First-principles data

crystal & space group & case & theory & work function [eV] \\
\hline
cubic Hf2C(001) slab & No. 227 & 13.8 Å thick layer & BLYP & 2.85 \\